Computed values

Gd2(SO4)3 (No. 167) | r2SCAN | electron effective mass for density of states calculations 39 m_e | conduction-band effective DOS at 300 K 6.2e+21 cm⁻³ | ΔE to next CB (same spin) 0.00 eV | ΔE from CBM to opposite-spin CBM 1.53 eV | effective mass of holes 14 m_e | effective hole mass for density of states calculations 13 m_e
Rb3PO4 (Pnma) | r2SCAN | electron effective mass for density of states calculations 0.52 m_e | conduction-band effective DOS at 300 K 9.4e+18 cm⁻³ | energy distance from the lowest conduction band to the next 0.76 eV | effective mass of holes 18 m_e | effective hole mass for density of states calculations 18 m_e | valence band effective density of states N_v at 300 K 2e+21 cm⁻³
BaMoO4 (No. 11) | r2SCAN | electron effective mass for density of states calculations 15 m_e | conduction-band effective DOS at 300 K 1.4e+21 cm⁻³ | energy distance from the lowest conduction band to the next 0.00 eV | effective mass of holes 3.7 m_e | effective hole mass for density of states calculations 7.9 m_e | valence band effective density of states N_v at 300 K 5.6e+20 cm⁻³
C8H4F4N2O (No. 2) | r2SCAN+rVV10 | electron effective mass for density of states calculations 0.92 m_e | conduction-band effective DOS at 300 K 2.2e+19 cm⁻³ | energy distance from the lowest conduction band to the next 0.38 eV | effective mass of holes 6.5 m_e | effective hole mass for density of states calculations 7.6 m_e | valence band effective density of states N_v at 300 K 5.3e+20 cm⁻³
Ba5Ge2Te2 (Cmce) | r2SCAN+rVV10 | electron effective mass for density of states calculations 2.3 m_e | conduction-band effective DOS at 300 K 8.6e+19 cm⁻³ | energy distance from the lowest conduction band to the next 0.00 eV | effective mass of holes 0.47 m_e | effective hole mass for density of states calculations 2.1 m_e | valence band effective density of states N_v at 300 K 7.6e+19 cm⁻³
AmSiF7 (No. 4) | r2SCAN | electron effective mass for density of states calculations 20 m_e | conduction-band effective DOS at 300 K 2.2e+21 cm⁻³ | ΔE to next CB (same spin) 0.00 eV | ΔE from CBM to opposite-spin CBM 2.61 eV | effective hole mass for density of states calculations 26 m_e | valence band effective density of states N_v at 300 K 3.2e+21 cm⁻³
RbAg3HfSe4 (P-43m) | r2SCAN+rVV10 | electron effective mass for density of states calculations 0.29 m_e | conduction-band effective DOS at 300 K 4e+18 cm⁻³ | energy distance from the lowest conduction band to the next 1.34 eV | effective mass of holes 0.85 m_e | effective hole mass for density of states calculations 2.1 m_e | valence band effective density of states N_v at 300 K 7.7e+19 cm⁻³
CaSnSe2 (No. 129) | r2SCAN+rVV10 | electron effective mass for density of states calculations 0.78 m_e | conduction-band effective DOS at 300 K 1.7e+19 cm⁻³ | energy distance from the lowest conduction band to the next 0.06 eV | effective mass of holes 0.10 m_e | effective hole mass for density of states calculations 0.83 m_e | valence band effective density of states N_v at 300 K 1.9e+19 cm⁻³
TlPrP2Se6 (No. 14) | r2SCAN+rVV10 | electron effective mass for density of states calculations 3.0 m_e | conduction-band effective DOS at 300 K 1.3e+20 cm⁻³ | energy distance from the lowest conduction band to the next 0.00 eV | effective mass of holes 1.7 m_e | effective hole mass for density of states calculations 2.2 m_e | valence band effective density of states N_v at 300 K 8.4e+19 cm⁻³
C6H16BrN (No. 4) | r2SCAN+rVV10 | electron effective mass for density of states calculations 0.95 m_e | conduction-band effective DOS at 300 K 2.3e+19 cm⁻³ | energy distance from the lowest conduction band to the next 0.90 eV | effective mass of holes 12 m_e | effective hole mass for density of states calculations 20 m_e | valence band effective density of states N_v at 300 K 2.2e+21 cm⁻³
TlGaCr2O8 (No. 164) | r2SCAN | electron effective mass for density of states calculations 20 m_e | conduction-band effective DOS at 300 K 2.2e+21 cm⁻³ | energy distance from the lowest conduction band to the next 0.00 eV | effective mass of holes 2.6 m_e | effective hole mass for density of states calculations 4.8 m_e | valence band effective density of states N_v at 300 K 2.6e+20 cm⁻³
C24H28Co2 (P-1) | r2SCAN+rVV10 | electron effective mass for density of states calculations 12 m_e | conduction-band effective DOS at 300 K 9.9e+20 cm⁻³ | ΔE to next CB (same spin) 0.46 eV | effective mass of holes 22 m_e | effective hole mass for density of states calculations 13 m_e | valence band effective density of states N_v at 300 K 1.2e+21 cm⁻³